DFT results

| Crystal | Symmetry | System | Functional | Remark | Result |
|---|---|---|---|---|---|
| thermal ALD of Ru on Ru(0001) from Ru3(CO)12, then CH3CH(CH3)OH | - | doses: 10 Pa for 2 s then 100 Pa for 10 s, with 5 s purges | a mean-field microkinetic model on r²SCAN+rVV10//rev-vdW-DF2 (worse than guessing on published processes) | this model missed its lab check; the model has no sink for the precursor's carbon, so any that stays limits growth; no growth of Ru, with solid C favoured; that may be false, as this functional puts deposition too far uphill | net GPC (Ru, 100 °C) 0.15 atoms/nm² |
| methylated amorphous SiO2 with 2.8 Si-CH3/nm² and 1.4 OH/nm² (model of SiOCH) | - | pentakis(dimethylamido)tantalum adsorbed on a full inhibitor layer of (dimethylamino)trimethylsilane (bound by SiMe3(NMe2) + H* → SiC3H9* + C2H7N; 0.7 per nm²), 1.45 nm² cell | transition-state theory on rev-vdW-DF2//r²SCAN+rVV10 | not checked against measurements; one patch of a glass that a learned potential made; the slab may have a lower form; with estimated vibrations | log10 of the rate coefficient for molecular desorption in s⁻¹ at 150 °C 12.7 |
| amorphous phase of Si4O5N2 | - | reaction Si-O + HF → Si-F + H-O of one molecule with one Si-O bond, at one 1.62 Å bond picked as typical, with the attacked Si bonded to 4 O, and the leaving O to 2 Si at an angle of 131° to the bond | r²SCAN+rVV10 | barely checked against measurements; a learned potential made the glass; probably about 0.2 eV too low, to judge by coupled cluster on molecules | E(TS) − E(free molecule) − E(empty glass) 0.98 eV; activation barrier ΔE‡ referenced to the molecule's most stable precursor state at the bond 1.47 eV |
| TiN(111) terminated by a full O overlayer where the next N plane would sit, with one H per three O | - | trichloro(cyclopentadienyl)hafnium adsorbed, 0.93 nm² cell | transition-state theory on optB88-vdW//r²SCAN+rVV10 | not checked against measurements | Ea(molecular desorption, 250 °C) in the Arrhenius rate law 0.90 eV; log10 of the rate coefficient for molecular desorption in s⁻¹ at 150 °C 7.0; log10 of the rate coefficient for molecular desorption in s⁻¹ at 250 °C 9.1; log10 of the rate coefficient for molecular desorption in s⁻¹ at 350 °C 10.5; log10 of the rate coefficient for molecular desorption in s⁻¹ at 450 °C 11.5 |
| NH2/NH-terminated β-Si3N4(0001) with 6.0 NH2 nm⁻² and 6.0 NH nm⁻² | - | reacted XeF2 (split into Xe (with no bond to the surface), F (with no bond to the surface) and F (on Si)), coverage 0.67 per nm² | r²SCAN on r²SCAN+rVV10 geometries | other products may be lower | ΔE_vac relative to the adsorbate-free surface 1.01 eV |
| supported Ti_3 cluster on bare β-phase Mo2N(001) | - | lowest flat-lying form | PBEsol | - | shortest Ti-Ti internuclear distance in the cluster 2.72 Å; shortest adsorbate–N(surface) distance 1.95 Å; net Bader charge of the cluster 2.00 e; net Hirshfeld spin moment of the cluster 0.0 Bohr magnetons; adhesion energy of the cluster to the support, without cluster relaxation energy (positive = attractive) 11.46 eV |
| amorphous In-Ga-Zn oxide (In:Ga:Zn = 2:2:1) | - | Ga atom (bonded to 4 O; 3.91 Å from the defect) at interstitial H (charge -1; as H on metal; nearest metals In at 1.9 Å, In at 2.0 Å, Ga at 2.8 Å, Ga at 3.0 Å and In at 3.3 Å) | r2SCAN | such values missed their lab check; a learned potential made the glass; usually not the lowest form at this charge | C_Q (e²qQ/h) of ⁷¹Ga 30.2 MHz; electric-field-gradient (EFG) asymmetry η 0.17 |
| 4H-silicon carbide | P63mc, no. 186 | complex of boron incorporated on the carbon sublattice and fluorine in an interstitial position (B_C–F_i), 4H polytype, charge +1, spin 1/2, on the quasi-cubic site of C, about Cs symmetry, nucleus: C with 4 Si at 1.87 to 1.92 Å, 3.15 Å from the atom with the most spin, mean of 2 alike | r²SCAN on HSE06 geometries | - | ∫(ρ↑ − ρ↓) dV over the atom's Voronoi cell 0.032 electrons |